DFT results

Task: estimate the DFT-LDA result for Ta2Nb2Pt in Cm (remark: doubtful: it includes the strain energy of another functional's geometry).
Answer: formation energy -0.26 eV per atom